First-principles data

Within G0W0 from r2SCAN + r2SCAN relaxation energies, Re on Si's site in β-Si3N4 (P63/m) (remark: spin-orbit coupling matters here, and is left out; less sure for a partly filled d or f shell; an unsure finite-size correction; the host's gap may be too narrow; not converged with the cell's size; not checked against measurements) is found to have a transition level above valence band (-1/-3) of 4.84 eV and a transition level above valence band (-3/-4) of 5.27 eV.
Within HSE06 + a hydrogenic model with r2SCAN's band mass, N<sub>C</sub> in zinc-blende CSi (remark: this method missed its lab check) is found to have a transition level above valence band (+1/0) of 2.19 eV and a transition level below conduction band (+1/0) of 0.04 eV. Measurements on CSi (3C, F-43m) find a defect level below the conduction band of 0.054 eV (for N, donor, neutral) and a defect level below the conduction band of 53.6 meV (for N, donor, C site, low temperature, two-electron satellite photoluminescence).
N<sub>O</sub> in baddeleyite-type HfO<sub>2</sub> (4e Wyckoff site with mixed coordination by hafnium (3) and oxygen (1), ⟨d⟩ = 2.19 Å over all neighbours) was studied in DD-RSH-CAM (remark: this method missed its lab check), where its transition level above valence band (0/-1) equals 2.96 eV and its transition level below conduction band (0/-1) equals 3.82 eV.
Within HSE06 hybrid DFT, Ga substituting for In in free-standing monolayer InSe (remark: the defect holds the carrier little better than the perfect sheet does; such values missed their lab check) is found to have a transition level above valence band (+2/+1) of -0.47 eV, a transition level below conduction band (+2/+1) of 2.74 eV, a transition level relative to the vacuum level (+2/+1) of -6.90 eV, a transition level above valence band (+1/0) of -0.20 eV, a transition level below conduction band (+1/0) of 2.47 eV and a transition level relative to the vacuum level (+1/0) of -6.64 eV.
Fe<sub>i</sub> in wurtzite GaN (ground-state structure at each charge state q) was studied in HSE06 hybrid DFT (remark: not checked against measurements), where its transition level above valence band (+3/+2) equals 0.14 eV, its pressure coefficient of the transition level's height above the valence band (+3/+2) equals -14 meV/GPa and its pressure coefficient of the transition level's depth below the conduction band (+3/+2) equals 52 meV/GPa.
Within HSE06 hybrid DFT, Al<sub>Si</sub> in tetragonal HfO<sub>4</sub>Si (I4<sub>1</sub>/amd) (remark: the host's gap may be too narrow; not checked against measurements) is found to have a transition level above valence band (0/-1) of 0.69 eV and a transition level below conduction band (0/-1) of 6.52 eV.
Within r2SCAN with HSE06 band edges, vanadium (V, which isn't a vacancy) on Zn's site in ZnInGaO4 (R3m) (remark: less sure for a partly filled d or f shell; the host's gap may be too narrow; this method missed its lab check) is found to have a transition level above valence band (+2/+1) of 2.29 eV and a transition level below conduction band (+2/+1) of 0.74 eV.
Si<sub>Zr</sub> in monoclinic O<sub>2</sub>Zr (ground-state structure at each charge state q) was studied in HSE06 hybrid DFT (remark: not checked against measurements), where its transition level above valence band (+1/0) equals 0.81 eV, its pressure coefficient of the transition level's height above the valence band (+1/0) equals -22 meV/GPa and its pressure coefficient of the transition level's depth below the conduction band (+1/0) equals 19 meV/GPa.
N<sub>Si</sub> in zinc-blende Si<sub>0.5</sub>Ge<sub>0.5</sub> (ordered compound, not a random alloy, M<sub>tot</sub>(q = 0) = 1 μB, M<sub>tot</sub>(q = -1) = 0 μB, q = -1 in a local, not global, energy minimum) was studied in HSE06 hybrid DFT (remark: the same atoms are lower as another defect), where its transition level above valence band (0/-1) equals 0.87 eV and its transition level below conduction band (0/-1) equals 0.22 eV.
Within r2SCAN+rVV10 with HSE06 band edges, Ti<sub>Mo</sub> in 2H-MoSe<sub>2</sub> (P6<sub>3</sub>/mmc) (remark: less sure for a partly filled d or f shell; this method missed its lab check) is found to have a transition level above valence band (-1/-2) of 0.76 eV and a transition level below conduction band (-1/-2) of 0.63 eV.
Within HISS, Cd<sub>i</sub> in diamond cubic Si (Fd-3m) (net magnetization 1 μB (q = +1), 0 μB (q = 0), metastable geometry for q = +1) (remark: one charge is never the lowest (negative U); this method missed its lab check) is found to have a transition level above valence band (+1/0) of 0.28 eV and a transition level below conduction band (+1/0) of 1.14 eV.
Cd on Al's site in InAl7N8 (Cm) (an ordered alloy, on the 2a site with 4 N neighbours at a mean 1.91 Å) was studied in HSE06 hybrid DFT (remark: the host's gap may be too narrow; not checked against measurements), where its transition level above valence band (0/-1) equals 0.91 eV and its transition level below conduction band (0/-1) equals 3.64 eV.